Calculated properties

| formula | symmetry | case | method | calculated direct gap E_g,dir [eV] |
|---|---|---|---|---|
| SrCeO3 | P3m1 | (0001) in-plane biaxial strain of -3% | PW91 | 2.061 |